Relaxed structures from a DFT study of interstitial O near the interface of amorphous HfO2 on amorphous Al2O3

They can include metastable forms and reference structures, such as a clean host or a free molecule. Learned potentials proposed many of the starting structures, and made any amorphous part.

A periodic cell (Al52Hf40O159, charge -1, net moment 1 μB), relaxed in r2SCAN:
251
Lattice="11 0 0 0 11 0 0 0 23.3476" pbc="T T T"
O 6.782 2.762 0.047
Al 3.39 7.123 0.007
O 0.841 4.542 0.064
Al 7.939 5.736 0.124
Hf 0.174 6.579 0.171
Hf 1.314 9.503 0.377
O 2.525 0.185 0.547
Hf 4.766 2.515 0.498
O 9.803 3.11 0.514
O 3.844 5.398 0.465
O 7.243 7.233 0.783
Hf 4.671 9.974 0.775
Hf 8.314 1.858 0.894
O 10.175 8.296 1.101
Hf 8.154 8.966 1.113
O 1.82 7.529 1.161
O 4.5 7.776 1.307
O 8.696 10.98 1.571
O 1.081 1.946 1.681
O 7.707 4.94 1.684
Hf 5.468 5.901 1.847
O 6.393 9.871 1.781
O 5.229 3.874 2.024
O 10.475 5.819 2.025
O 4.45 1.392 2.071
Hf 0.186 3.814 2.102
O 1.103 9.674 2.421
O 3.64 9.969 2.543
Hf 2.497 0.719 2.747
O 7.197 1.781 2.72
O 1.787 4.341 3.001
Hf 3.021 8.064 3.009
Hf 10.833 8.043 3.07
O 8.453 8.963 3.169
O 4.015 6.318 3.329
Hf 7.416 10.856 3.376
O 9.637 3.468 3.485
Hf 8.471 5.207 3.483
O 6.638 6.431 3.526
Hf 5.332 2.64 3.694
O 1.411 7.029 3.72
O 3.542 1.797 4.208
O 9.486 6.907 4.195
O 1.321 0.795 4.409
O 7.14 3.934 4.39
O 9.007 0.456 4.5
O 4.521 4.228 4.625
Hf 2.62 5.225 4.555
Hf 7.498 7.922 4.732
O 6.417 9.733 4.782
O 3.274 8.627 4.887
O 10.863 9.012 4.882
Hf 8.449 2.419 4.997
O 6.47 1.528 5.172
Hf 10.839 10.967 5.402
O 1.948 3.527 5.552
Hf 5.705 5.556 5.626
O 7.766 6.019 5.728
O 5.807 7.583 5.902
O 4.198 0.235 6.115
Hf 2.64 1.607 6.094
O 10.312 2.002 6.101
O 10.043 5.022 6.054
O 1.309 6.024 6.059
Hf 10.52 7.158 6.096
Hf 4.661 9.263 6.05
O 8.646 8.549 6.217
O 3.804 5.932 6.41
O 1.426 10.961 6.808
O 8.126 3.093 6.859
O 4.347 2.777 7.019
Hf 0.65 4.116 6.958
Hf 5.674 1.211 7.194
O 0.919 8.172 7.309
O 9.915 10.55 7.348
Hf 8.415 5.031 7.428
O 7.753 0.76 7.495
O 6.26 4.939 7.481
Hf 7.922 9.781 7.557
Hf 2.547 6.916 7.662
O 5.887 10.096 7.727
O 1.552 2.393 7.799
O 9.595 6.842 7.848
O 3.681 8.669 7.836
Hf 9.475 1.719 7.992
Hf 0.638 9.895 8.344
O 10.067 3.76 8.351
O 1.463 5.314 8.402
Hf 4.892 3.962 8.647
O 3.807 0.75 8.655
O 5.996 2.279 8.974
O 10.968 0.752 9.328
O 4.09 5.849 9.272
O 8.356 9.18 9.358
Hf 4.23 9.91 9.428
O 8.336 5.417 9.47
Hf 2.161 1.633 9.584
O 3.14 3.481 9.625
O 2.09 10.288 9.747
Hf 9.397 7.27 9.843
O 8.864 2.109 9.899
O 2.252 7.272 9.946
O 10.969 8.597 9.873
O 5.735 8.403 10.005
Hf 2.158 5.169 10.275
Hf 9.562 3.988 10.395
O 0.768 3.698 10.493
O 5.758 10.873 10.489
O 5.499 3.934 10.78
Hf 4.444 7.114 10.849
O 10.497 5.952 10.947
Hf 5.567 1.83 10.967
Hf 7.189 9.52 11.053
Hf 10.074 0.819 11.231
O 3.649 1.495 11.217
Hf 1.462 8.86 11.336
O 3.594 8.928 11.28
O 1.197 1.381 11.542
O 8.345 7.76 11.494
O 8.123 0.265 11.7
O 8.115 4.298 11.843
O 10.074 2.679 12.047
Al 6.418 4.75 11.975
O 3.171 5.877 12.034
O 6.065 6.487 12.003
O 10.857 10.061 12.011
Al 0.789 3.084 12.162
Al 2.69 1.16 12.676
Al 10.716 6.186 12.71
O 1.053 7.375 12.746
O 6.325 2.034 12.792
O 0.57 4.67 13.031
Al 7.441 7.241 13.009
O 6.866 9.017 12.99
O 2.028 10.41 13.067
Al 7.942 1.248 13.305
O 2.103 2.79 13.351
O 9.058 6.115 13.489
O 9.726 0.669 13.609
Al 8.379 4.387 13.63
Al 2.662 6.563 13.643
O 4.103 0.609 13.67
Al 0.255 10.63 13.74
O 6.639 4.718 13.77
O 3.342 8.128 14.119
O 8.536 2.753 14.248
Al 3.414 9.945 14.172
O 6.953 0.362 14.486
Al 5.443 1.433 14.54
Al 1.386 3.994 14.587
O 4.28 5.914 14.581
Al 6.77 9.615 14.665
O 6.769 7.362 14.822
Al 10.058 1.929 14.922
O 0.709 1.06 14.959
Al 5.423 4.667 15.028
O 1.681 5.785 15.002
O 0.114 9.416 14.984
O 5.043 9.428 15.118
Al 4.826 7.552 15.153
O 5.095 3.008 15.313
O 10.713 3.634 15.267
O 2.803 10.623 15.709
O 8.104 9.258 15.791
O 2.2 3.162 15.936
Al 2.152 1.287 15.992
O 8.438 5.441 16.139
Al 8.132 7.349 16.117
O 9.958 7.458 16.08
O 5.075 0.853 16.246
O 9.305 1.151 16.328
Al 9.993 4.656 16.491
Al 0.055 8.736 16.547
O 5.916 5.111 16.701
Al 1.636 6.254 16.698
Al 4.323 10.328 16.706
Al 8.8 10.507 16.785
O 4.636 7.379 16.933
O 1.541 7.961 17.183
Al 5.22 2.22 17.363
Al 7.455 4.509 17.379
O 6.923 2.789 17.519
O 2.86 5.364 17.543
O 0.194 5.497 17.455
O 2.764 1.614 17.627
O 5.685 9.671 17.59
O 10.296 9.951 17.611
Al 8.452 1.886 17.7
Al 2.608 3.457 17.659
O 9.243 3.59 17.65
Al 4.602 5.69 17.748
O 7.497 7.477 17.83
O 7.779 0.198 18.021
O 3.175 10.111 18.155
O 4.329 3.61 18.302
Al 5.801 8.054 18.265
Al 2.279 8.74 18.652
O 5.067 1.064 18.811
O 1.309 3.573 18.917
Al 6.313 10.729 18.916
O 7.945 5.087 19.025
Al 3.235 0.628 19.16
Al 0.445 5.083 19.202
O 5.255 6.537 19.181
Al 10.849 10.548 19.239
O 9.182 1.943 19.325
Al 8.196 6.795 19.343
O 1.095 0.72 19.456
Al 8.948 3.716 19.629
O 9.816 7.179 19.613
O 0.819 9.119 19.565
O 6.26 9.098 19.8
O 1.297 6.433 19.885
O 3.209 8.068 19.964
O 3.045 2.098 20.224
Al 1.302 2.289 20.18
Al 4.261 3.428 20.215
O 5.771 4.4 20.372
O 10.384 4.374 20.449
Al 0.18 7.753 20.444
O 9.594 10.681 20.448
O 6.826 0.463 20.587
Al 2.894 6.433 20.739
O 3.983 10.661 20.699
Al 8.412 1.235 20.751
Al 5.827 6.07 20.94
O 7.319 7.107 20.875
O 3.153 4.646 20.986
O 8.162 3.118 21.135
Al 4.174 8.94 21.238
Al 5.241 0.733 21.357
Al 7.046 8.81 21.376
O 5.118 2.504 21.579
O 4.439 6.978 21.702
O 0.592 2.456 21.826
Al 6.597 3.595 21.765
O 0.215 8.222 22.152
Al 9.703 10.503 22.185
Al 10.426 3.872 22.311
O 2.033 6.371 22.343
O 5.634 9.205 22.33
O 8.423 9.277 22.425
O 8.74 0.957 22.469
O 6.548 5.226 22.53
O 9.538 5.561 22.713
Al 2.596 4.577 22.78
O 3.122 8.926 22.789
O 0.225 10.976 22.915
O 5.202 0.608 23.113
O 2.869 2.832 23.189
Al 1.433 1.565 23.28

A periodic cell (Al52Hf40O159, charge +2), relaxed in r2SCAN:
251
Lattice="11 0 0 0 11 0 0 0 23.3476" pbc="T T T"
O 0.799 4.44 0.094
Al 7.809 5.727 0.084
Al 3.262 7.139 0.07
Hf 1.099 9.47 0.249
Hf 0.068 6.49 0.307
Hf 4.762 2.33 0.468
O 3.795 5.457 0.506
O 9.709 3.038 0.551
O 7.054 7.224 0.707
O 2.595 10.909 0.722
Hf 8.171 1.843 0.857
Hf 4.545 9.945 1.036
O 1.731 7.554 1.117
Hf 8.033 8.918 1.109
O 9.961 8.1 1.167
O 4.388 7.852 1.342
O 8.516 10.969 1.475
O 1.115 1.911 1.578
O 7.508 4.942 1.644
Hf 5.334 5.859 1.92
O 6.306 9.796 1.879
O 4.43 1.202 2.024
O 5.077 3.787 1.962
O 10.232 5.543 2.016
Hf 0.083 3.706 2.201
O 0.913 9.735 2.323
O 7.042 1.778 2.615
O 3.472 9.994 2.739
Hf 2.402 0.79 2.828
O 1.663 4.359 3.057
Hf 2.794 8.064 3.1
Hf 10.603 8.373 3.158
O 8.427 9.042 3.187
O 3.82 6.33 3.296
Hf 8.433 5.226 3.394
Hf 7.362 10.906 3.416
O 6.567 6.436 3.532
O 9.555 3.432 3.562
Hf 5.311 2.666 3.684
O 1.104 7.179 3.688
O 3.497 1.875 4.171
O 9.386 6.941 4.169
O 1.241 0.894 4.432
O 7.092 3.943 4.374
O 8.968 0.555 4.491
O 4.512 4.282 4.586
Hf 2.588 5.178 4.613
Hf 7.434 7.923 4.748
O 6.346 9.743 4.757
O 3.149 8.513 4.99
O 10.746 9.172 4.984
O 6.457 1.525 5.133
Hf 8.39 2.49 5.098
Hf 10.766 0.116 5.501
O 1.9 3.524 5.584
Hf 5.688 5.561 5.692
O 7.723 6.043 5.777
O 5.729 7.586 5.88
O 1.287 6.054 6.04
Hf 4.603 9.281 6.028
O 4.17 0.264 6.06
Hf 2.638 1.655 6.144
O 10.016 5.062 6.11
Hf 10.489 7.17 6.078
O 10.27 2.086 6.209
O 8.572 8.581 6.227
O 3.776 5.872 6.468
O 1.413 0.03 6.826
O 8.063 3.163 6.943
O 4.343 2.821 6.996
Hf 0.607 4.128 7.012
Hf 5.641 1.226 7.191
O 0.876 8.213 7.304
O 9.888 10.618 7.407
O 7.715 0.811 7.495
Hf 8.399 5.101 7.506
O 6.253 5.013 7.565
Hf 2.507 6.965 7.65
Hf 7.906 9.822 7.574
O 5.86 10.106 7.684
O 1.589 2.437 7.842
O 3.674 8.695 7.845
O 9.583 6.896 7.861
Hf 9.399 1.797 8.107
O 10.042 3.808 8.428
O 1.487 5.325 8.393
Hf 0.632 9.938 8.352
O 3.844 0.774 8.617
Hf 4.862 4.02 8.655
O 5.982 2.34 8.937
O 4.104 5.892 9.32
O 10.972 0.822 9.364
O 8.38 9.24 9.365
Hf 4.281 9.922 9.412
Hf 2.221 1.647 9.597
O 8.354 5.475 9.563
O 3.155 3.515 9.706
O 2.113 10.342 9.742
O 2.168 7.313 9.896
Hf 9.415 7.337 9.856
O 10.963 8.707 9.912
O 8.834 2.189 10.019
O 5.799 8.445 10.015
Hf 2.155 5.249 10.288
O 5.868 10.94 10.397
Hf 9.561 4.062 10.532
O 0.729 3.819 10.551
O 5.622 3.972 10.812
Hf 5.641 1.879 10.893
Hf 4.559 7.12 10.865
O 10.502 6.074 11.015
Hf 7.249 9.604 11.063
O 3.749 1.467 11.213
O 3.632 8.933 11.209
Hf 10.198 0.835 11.278
Hf 1.52 8.889 11.306
O 8.364 7.864 11.493
O 1.296 1.459 11.558
O 8.265 0.259 11.785
O 3.184 5.99 12.002
O 8.256 4.451 12.1
Al 6.509 4.733 12.089
O 6.133 6.476 12.055
O 10.998 10.132 12.104
O 10.164 2.664 12.157
Al 0.863 3.179 12.195
Al 2.756 1.232 12.689
O 6.508 2.065 12.724
Al 10.712 6.314 12.765
O 1.09 7.485 12.826
Al 7.476 7.332 12.966
O 6.82 9.091 13
O 0.614 4.806 13.072
O 2.16 10.468 13.212
O 2.277 2.973 13.277
Al 8.144 1.292 13.354
O 4.259 0.683 13.646
O 9.05 6.389 13.617
Al 2.682 6.682 13.581
O 9.807 0.665 13.771
O 6.564 4.544 13.89
Al 0.373 10.66 13.855
Al 8.359 4.508 13.993
O 3.551 8.215 13.989
Al 5.664 1.53 14.21
O 8.643 2.779 14.34
Al 3.602 10.049 14.252
O 4.359 5.826 14.497
O 7.033 0.44 14.56
Al 1.532 4.18 14.567
O 6.745 7.321 14.747
Al 6.85 9.669 14.679
O 0.936 1.245 14.772
Al 10.266 2.11 14.878
O 1.925 5.932 15.048
Al 4.888 7.493 14.975
Al 5.346 4.544 15.144
O 10.904 9.639 15.24
O 10.868 3.81 15.316
O 5.175 9.498 15.318
O 5.283 2.716 15.491
O 8.278 9.171 15.626
O 2.455 3.327 15.842
O 8.461 5.184 15.798
Al 8.265 7.274 15.825
O 3.143 10.913 15.793
Al 2.28 1.486 15.879
O 10.048 7.019 16.246
Al 9.394 10.437 16.331
O 9.845 1.246 16.381
Al 10.308 5.157 16.41
Al 0.087 8.427 16.506
O 4.226 7.292 16.647
Al 2.469 6.319 16.757
O 5.858 4.869 16.871
Al 4.362 10.304 16.989
O 1.62 7.872 17.225
Al 5.638 2.343 17.258
Al 7.618 4.754 17.317
O 0.902 5.276 17.311
O 7.358 7.143 17.418
O 5.476 0.627 17.468
O 7.389 2.89 17.493
O 8.118 0.088 17.609
Al 8.713 1.732 17.593
O 2.393 1.775 17.609
Al 2.152 3.646 17.6
O 10.341 9.632 17.643
Al 5.589 7.57 17.755
O 3.239 5.115 17.904
O 9.652 4.439 17.978
O 5.468 9.278 17.989
O 2.911 10.143 18.225
O 4.608 3.079 18.515
Al 4.939 4.904 18.459
Al 6.754 10.425 18.509
Al 2.094 8.693 18.718
Al 2.409 0.681 18.95
O 1.105 3.482 19.049
Al 0.151 5.059 19.029
O 7.62 5.236 19.059
O 5.285 6.549 19.118
O 9.401 2.104 19.23
Al 8.03 7.127 19.192
Al 10.6 10.316 19.249
O 7.651 9.016 19.333
O 0.692 0.706 19.411
O 9.738 6.928 19.491
Al 8.757 3.969 19.58
O 0.684 9.024 19.75
O 1.112 6.253 19.921
O 3.057 7.895 19.922
O 6.714 0.504 20.046
Al 0.16 2.344 20.007
O 3.706 0.493 20.303
Al 4.077 3.199 20.315
O 5.405 4.46 20.297
O 2.91 1.776 20.375
O 9.413 10.799 20.442
Al 8.25 1.302 20.533
O 10.236 4.201 20.548
Al 0.012 7.548 20.486
O 7.79 3.042 20.732
Al 2.699 6.22 20.703
Al 5.832 6.093 20.91
O 7.212 7.175 20.866
O 2.987 4.454 21.026
Al 7.124 8.908 21.002
O 5.446 9.557 21.124
Al 5.313 0.464 21.241
Al 4.034 8.553 21.213
O 5.112 2.315 21.478
Al 6.431 3.543 21.66
O 4.402 6.873 21.68
O 0.308 2.361 21.816
O 0.055 8.001 22.193
Al 9.317 10.61 22.193
O 8.374 1.078 22.302
O 6.569 5.165 22.325
Al 10.339 3.883 22.398
O 1.993 6.309 22.36
O 8.087 9.364 22.416
O 2.154 0.277 22.714
O 9.445 5.507 22.742
O 3.16 8.887 22.707
Al 2.567 4.593 22.842
O 5.163 0.358 23.017
Al 1.391 1.861 23.147
O 10.702 10.693 23.137
O 2.909 2.859 23.18
O 6.666 2.8 23.316

A periodic cell (Al52Hf40O159, charge +2), relaxed in r2SCAN:
251
Lattice="11 0 0 0 11 0 0 0 23.3476" pbc="T T T"
O 0.775 4.453 0.145
Al 7.831 5.709 0.076
Al 3.306 7.067 0.071
Hf 0.071 6.496 0.296
Hf 1.168 9.437 0.344
O 2.394 0.096 0.52
Hf 4.663 2.311 0.48
O 3.794 5.345 0.48
O 9.656 3.061 0.558
O 7.147 7.228 0.678
Hf 8.119 1.877 0.875
Hf 4.474 9.98 1.022
O 10.037 8.205 1.139
Hf 8.046 8.934 1.089
O 1.741 7.518 1.173
O 4.424 7.752 1.371
O 8.579 10.989 1.416
O 0.981 1.905 1.642
O 7.47 4.911 1.631
O 6.292 9.807 1.801
Hf 5.338 5.789 1.908
O 4.345 1.101 1.987
O 5.027 3.714 1.999
O 10.189 5.594 2.011
Hf 0.07 3.718 2.192
O 0.87 9.813 2.342
O 6.989 1.727 2.621
Hf 2.301 0.688 2.749
O 3.412 9.894 2.695
O 1.639 4.381 3.058
Hf 2.855 7.956 3.11
Hf 10.614 8.334 3.158
O 8.415 9.031 3.165
O 3.861 6.23 3.336
Hf 8.414 5.221 3.388
Hf 7.341 10.866 3.398
O 6.566 6.42 3.509
O 9.525 3.436 3.551
Hf 5.254 2.597 3.71
O 1.12 7.17 3.706
O 3.44 1.799 4.125
O 9.381 6.94 4.172
O 1.205 0.85 4.421
O 7.066 3.928 4.366
O 8.931 0.538 4.481
O 4.49 4.198 4.639
Hf 2.583 5.115 4.638
Hf 7.425 7.904 4.739
O 6.312 9.716 4.719
O 3.167 8.449 4.999
O 10.729 9.148 4.978
Hf 8.36 2.479 5.087
O 6.431 1.509 5.157
Hf 10.728 0.095 5.484
O 1.86 3.477 5.568
Hf 5.686 5.526 5.676
O 7.722 6.015 5.752
O 5.726 7.555 5.87
O 1.292 6.027 6.047
Hf 4.6 9.252 6.032
O 4.153 0.233 6.056
Hf 2.6 1.599 6.09
O 10.018 5.056 6.12
Hf 10.493 7.154 6.08
O 10.246 2.064 6.201
O 8.544 8.581 6.218
O 3.784 5.815 6.501
O 1.393 0.002 6.806
O 8.057 3.154 6.935
O 4.311 2.793 6.996
Hf 0.601 4.102 7.021
Hf 5.611 1.209 7.202
O 0.873 8.194 7.301
O 9.872 10.604 7.405
O 7.691 0.801 7.523
Hf 8.396 5.091 7.503
O 6.253 5.003 7.555
Hf 7.898 9.811 7.584
Hf 2.505 6.941 7.653
O 5.853 10.077 7.677
O 1.585 2.404 7.827
O 9.564 6.9 7.857
O 3.675 8.668 7.852
Hf 9.381 1.787 8.101
Hf 0.623 9.926 8.339
O 10.033 3.795 8.426
O 1.491 5.294 8.394
O 3.859 0.744 8.614
Hf 4.826 4.022 8.619
O 5.963 2.361 8.927
O 4.091 5.898 9.326
O 10.964 0.811 9.35
O 8.373 9.232 9.374
Hf 4.293 9.897 9.413
Hf 2.239 1.634 9.573
O 8.353 5.469 9.563
O 3.14 3.514 9.704
O 2.112 10.327 9.728
O 2.104 7.297 9.877
Hf 9.402 7.333 9.859
O 10.939 8.72 9.91
O 8.824 2.188 10.02
O 5.813 8.44 10.029
Hf 2.14 5.254 10.299
O 5.885 10.942 10.39
Hf 9.556 4.054 10.534
O 0.707 3.832 10.56
O 5.616 3.985 10.822
Hf 5.663 1.893 10.88
Hf 4.595 7.094 10.876
O 10.498 6.083 11.019
Hf 7.259 9.614 11.077
O 3.77 1.468 11.183
O 3.626 8.895 11.188
Hf 10.218 0.821 11.261
Hf 1.514 8.872 11.277
O 1.313 1.466 11.531
O 8.373 7.873 11.509
O 8.292 0.254 11.797
O 3.186 6.017 12.009
O 8.269 4.451 12.111
Al 6.521 4.721 12.102
O 6.156 6.471 12.071
O 0.023 10.143 12.113
O 10.168 2.637 12.163
Al 0.864 3.171 12.193
Al 2.78 1.242 12.654
O 6.55 2.094 12.71
Al 10.717 6.325 12.764
O 1.095 7.499 12.824
Al 7.489 7.34 12.983
O 6.819 9.098 13.012
O 0.617 4.812 13.067
O 2.187 10.507 13.223
O 2.297 2.982 13.255
Al 8.182 1.316 13.355
O 4.302 0.707 13.603
O 9.063 6.389 13.625
Al 2.698 6.734 13.586
O 9.81 0.655 13.825
O 6.574 4.555 13.908
Al 0.398 10.681 13.861
Al 8.372 4.53 14.006
O 3.58 8.258 13.999
Al 5.695 1.561 14.189
Al 3.635 10.093 14.249
O 8.675 2.804 14.349
Al 1.549 4.237 14.548
O 4.369 5.864 14.503
O 7.054 0.47 14.556
O 0.954 1.292 14.745
Al 6.874 9.703 14.681
O 6.767 7.334 14.763
Al 10.288 2.13 14.897
Al 4.914 7.525 14.987
Al 5.337 4.565 15.148
O 1.926 5.996 15.052
O 10.907 3.833 15.34
O 5.204 9.532 15.34
O 10.954 9.659 15.254
O 5.292 2.729 15.481
O 8.305 9.195 15.616
O 3.21 0.013 15.772
Al 2.344 1.591 15.767
O 2.544 3.432 15.788
O 8.484 5.2 15.819
Al 8.279 7.306 15.852
O 10.066 7.039 16.267
Al 9.427 10.461 16.312
O 9.871 1.27 16.403
Al 10.324 5.176 16.432
Al 0.115 8.444 16.526
O 4.252 7.331 16.658
Al 2.507 6.374 16.763
O 5.866 4.886 16.871
Al 4.397 10.357 16.985
Al 5.656 2.375 17.248
Al 7.621 4.753 17.313
O 0.931 5.287 17.322
O 1.645 7.904 17.262
O 7.365 7.191 17.437
O 5.5 0.666 17.496
O 2.292 1.865 17.49
O 7.405 2.903 17.475
O 8.139 0.093 17.62
Al 8.722 1.74 17.605
Al 2.131 3.726 17.556
O 10.338 9.643 17.639
Al 5.6 7.614 17.785
O 3.259 5.158 17.903
O 9.694 4.459 18.01
O 5.463 9.322 18.034
O 2.893 10.208 18.18
O 4.622 3.115 18.5
Al 4.954 4.94 18.47
Al 6.79 10.43 18.543
Al 2.219 0.72 18.738
Al 2.124 8.74 18.764
O 7.628 5.237 19.046
O 1.158 3.488 19.072
Al 0.18 5.061 19.053
O 5.311 6.578 19.138
O 9.376 2.143 19.243
Al 8.031 7.123 19.215
O 0.6 0.762 19.345
Al 10.561 10.319 19.25
O 7.673 9.025 19.376
O 9.738 6.933 19.532
Al 8.762 3.984 19.603
O 0.669 9.044 19.739
O 3.068 7.878 19.938
Al 0.147 2.398 20.045
O 1.114 6.253 19.961
O 6.77 0.523 20.066
O 3.075 1.559 20.127
O 3.91 0.355 20.316
Al 4.087 3.187 20.283
O 5.386 4.492 20.32
Al 0.028 7.569 20.5
O 9.442 10.842 20.48
Al 8.293 1.335 20.561
O 10.267 4.158 20.568
Al 2.714 6.229 20.742
O 7.786 3.074 20.772
O 7.234 7.158 20.896
O 3.041 10.402 20.897
O 2.979 4.414 21.031
Al 5.796 6.143 20.957
Al 7.21 8.89 21.069
Al 3.953 8.74 21.239
O 5.553 9.546 21.28
Al 5.514 0.455 21.354
O 5.104 2.292 21.445
Al 6.399 3.563 21.678
O 4.37 6.955 21.719
O 0.363 2.33 21.849
O 0.112 8.049 22.207
Al 9.461 10.692 22.248
O 8.411 1.1 22.33
Al 10.377 3.844 22.432
O 6.534 5.182 22.36
O 1.986 6.268 22.393
O 8.262 9.384 22.418
O 9.464 5.504 22.723
Al 2.513 4.483 22.84
O 3.143 8.866 22.867
O 0.045 10.927 22.927
O 5.202 0.395 23.069
O 2.798 2.707 23.144
Al 1.295 1.473 23.239
O 6.595 2.786 23.318
